C (carbon) (Fd-3m), substitutional Ag impurity (AgC), charge -2, spin 1/2, about Cs symmetry, nucleus: C with 4 C at 1.54 to 1.57 Å, 4.64 Å from the atom with the most spin by DD-PBE0 on HSE06 geometries => isotropic HFCC for ¹³C 12.0 MHz, ¹³C anisotropic hyperfine parameter b (A∥ = a + 2b) 0.84 MHz, net spin within the atom's Voronoi cell 0.010 electrons
beta-silicon carbide, Co replacing Si (CoSi), 3C polytype, charge 0, spin 1/2, about Cs symmetry, nucleus: C with 3 Si at 1.86 to 1.90 Å and 1 Co at 1.93 Å, 1.93 Å from the atom with the most spin by PBEsol on HSE06 geometries (remark: another electronic state than HSE06's) => isotropic HFCC for ¹³C -2.41 MHz, ¹³C anisotropic hyperfine parameter b (A∥ = a + 2b) -2.30 MHz, net spin within the atom's Voronoi cell 0.027 electrons